Task: estimate the r²SCAN+rVV10 shifted to the HSE06 gap result for C14H15ClO2S (P-1).
Answer: n (λ = 589 nm, E at 21° to c) 1.64, 589 nm refractive index along an indicatrix axis inclined at 15° to b 1.86 and index of refraction at 589 nm along a principal axis tilted 33° from a 1.96

Q: What does r²SCAN+rVV10 shifted to the HSE06 gap give for Rb<sub>6</sub>Ta<sub>4</sub>S<sub>25</sub> (C2/c)?
A: The refractive index n<sub>b</sub> at 589 nm is 2.34, the n (λ = 589 nm, E at 6° to c) is 2.35 and the refractive index at 589 nm for light polarized almost perpendicular to the bc plane is 2.50.

Task: estimate the r²SCAN+U shifted to the HSE06 gap result for NaYMnWO<sub>6</sub> (P2<sub>1</sub>).
Answer: refractive index n<sub>c</sub> at 589 nm 2.14, refractive index along a* (λ = 589 nm) 2.21 and refractive index n<sub>b</sub> at 589 nm 2.25

Q: What does r²SCAN+U shifted to the HSE06 gap give for BaCo<sub>2</sub>(PO<sub>4</sub>)<sub>2</sub> (P-3)?
A: The refractive index at 589 nm (E ⊥ c) is 1.63 and the refractive index n<sub>c</sub> at 589 nm is 1.64.

Q: What does r²SCAN+rVV10 shifted to the HSE06 gap give for Tl<sub>3</sub>ErTm<sub>2</sub>Te<sub>6</sub> (C2/m)?
A: The refractive index at 589 nm for light polarized along a is 3.43, the refractive index n<sub>b</sub> at 589 nm is 3.43 and the index of refraction at 589 nm for light polarized perpendicular to the ab-plane is 3.53.

Q: What does r²SCAN shifted to the HSE06 gap give for CuGa<sub>3</sub>P<sub>2</sub>Se<sub>2</sub> (P-4m2)?
A: The refractive index at 589 nm (E ⊥ c) is 3.22 and the refractive index n<sub>c</sub> at 589 nm is 3.36.

Q: What does r²SCAN+rVV10 shifted to the HSE06 gap give for Ba<sub>5</sub>Sb<sub>3</sub> (P6<sub>3</sub>/mcm)?
A: The refractive index at 589 nm (E ⊥ c) is 3.92 and the refractive index n<sub>c</sub> at 589 nm is 3.54.

Q: What does r²SCAN+rVV10 shifted to the HSE06 gap give for C<sub>12</sub>H<sub>8</sub>O<sub>10</sub>P<sub>2</sub>W<sub>2</sub> (P-1)?
A: The n (λ = 589 nm, E at 33° to c) is 2.10, the 589 nm refractive index along an indicatrix axis inclined at 41° to b is 2.26 and the index of refraction at 589 nm along a principal axis tilted 29° from a is 2.28.

Task: estimate the r²SCAN shifted to the HSE06 gap+SOC result for Rb<sub>4</sub>YAc<sub>3</sub>O<sub>8</sub> (R-3m).
Answer: refractive index at 589 nm (E ⊥ c) 1.90 and refractive index n<sub>c</sub> at 589 nm 1.83

Task: estimate the r²SCAN+rVV10 shifted to the HSE06 gap result for TlCuNpTe<sub>3</sub> (Cmcm).
Answer: refractive index at 589 nm for light polarized along a 3.45, refractive index n<sub>b</sub> at 589 nm 3.23 and refractive index n<sub>c</sub> at 589 nm 3.36

Task: estimate the r²SCAN shifted to the HSE06 gap result for InCmS<sub>3</sub> (Pmc2<sub>1</sub>).
Answer: refractive index at 589 nm for light polarized along a 2.85, refractive index n<sub>b</sub> at 589 nm 2.96 and refractive index n<sub>c</sub> at 589 nm 2.95

Task: estimate the r²SCAN shifted to the HSE06 gap+SOC result for CdIBr (P3m1).
Answer: refractive index at 589 nm (E ⊥ c) 2.25 and refractive index n<sub>c</sub> at 589 nm 2.19